Calculated properties

HSE06 run on 4H-silicon carbide in P63mc, B–Al defect pair (BC–AlSi), 4H polytype, charge -1, spin 1/2, on the hexagonal site of Si and the quasi-cubic site of C, about Cs symmetry, nucleus: C with 4 Si at 1.87 to 1.91 Å, 2.98 Å from the atom with the most spin, mean of 2 alike finished: ¹³C hyperfine tensor eigenvalue with the smallest absolute value = 11.3 MHz, ¹³C hyperfine principal value A2 (intermediate in magnitude) = 11.5 MHz, ¹³C hyperfine principal value Azz (largest in magnitude) = 27.9 MHz, core contribution to A_iso(¹³C) = -5.86 MHz
HSE06 run on cubic diamond (carbon), O–Ge defect pair (OC–GeC), charge +1, spin 1/2, about Cs symmetry, nucleus: C with 4 C at 1.50 to 1.55 Å, 1.5 Å from the atom with the most spin finished: ¹³C hyperfine tensor eigenvalue with the smallest absolute value = -22.8 MHz, ¹³C hyperfine principal value A2 (intermediate in magnitude) = -24.1 MHz, ¹³C hyperfine principal value Azz (largest in magnitude) = -25.9 MHz, core contribution to A_iso(¹³C) = 3.16 MHz
HSE06 run on HfZrO4 in Pc, Al on Hf's site next to C on O's site, polar orthorhombic phase, Hf and Zr in alternate (001) planes, charge 0, spin 1/2, on the O site with 2 Hf and 1 Zr at a mean 2.11 Å, about C1 symmetry, nucleus: C with 1 O at 1.47 Å, 1 Al at 1.93 Å and 1 Zr at 2.31 Å, part of the defect and with the most spin finished: ¹³C hyperfine tensor eigenvalue with the smallest absolute value = 11.5 MHz, ¹³C hyperfine principal value A2 (intermediate in magnitude) = 17.5 MHz, ¹³C hyperfine principal value Azz (largest in magnitude) = 217 MHz, core contribution to A_iso(¹³C) = -77.5 MHz